Simulation summary

formula, system, method, remark, E_el(quartet) − E_el(doublet) [eV]
gaseous PtOF2⁺, "doublet, cation of: difluorooxoplatinum", ωB97M-V//ωB97X-D3(BJ), -, 0.50
gaseous NiBr2⁺, "doublet, rearranged, cation of: nickel dibromide", r2SCAN-D4//ωB97X-D3(BJ), a ground state's spin is unsure; an electronic state is unsure, -0.31
gaseous Ru(iPrCp), name: (isopropylcyclopentadienyl)ruthenium, B2GP-PLYP-D3(BJ)//ωB97X-D3(BJ), -, 0.52
gaseous TiF2⁻, "doublet, anion of: titanium difluoride", PBE0-D3(BJ)//ωB97X-D3(BJ), -, 0.05
gaseous IrI(CO)⁺, "doublet, cation of: carbonyliodoiridium", PBE0-D3(BJ)//ωB97X-D3(BJ), -, 0.59
gaseous Mo(PF3)2⁻, "doublet, anion of: bis(trifluorophosphine)molybdenum", ωB97M-V//ωB97X-D3(BJ), -, 0.36
gaseous FeCl(CO)3, name: tricarbonylchloroiron, ωB97M-V//ωB97X-D3(BJ), a ground state's spin is unsure, -0.09
gaseous Ru(MeCp)H⁻, "doublet, anion of: hydrido(methylcyclopentadienyl)ruthenium", B2GP-PLYP-D3(BJ)//ωB97X-D3(BJ), a ground state's spin is unsure, 0.27
gaseous Mo(CO)2(PF3)⁺, "doublet, cation of: dicarbonyl(trifluorophosphine)molybdenum", B2GP-PLYP-D3(BJ)//ωB97X-D3(BJ), -, 0.37
gaseous Mo(NH2)4⁻, "doublet, anion of: tetraamidomolybdenum", r2SCAN-D4//ωB97X-D3(BJ), a ground state's spin is unsure, 0.06
gaseous Rh(CO)(NO)⁺, "doublet, cation of: carbonyl(nitrosyl)rhodium", ωB97M-V//ωB97X-D3(BJ), -, 0.48
gaseous Mo(CO)3(CNMe)⁺, "doublet, cation of: tricarbonyl(methyl isocyanide)molybdenum", PBE0-D3(BJ)//ωB97X-D3(BJ), -, 0.39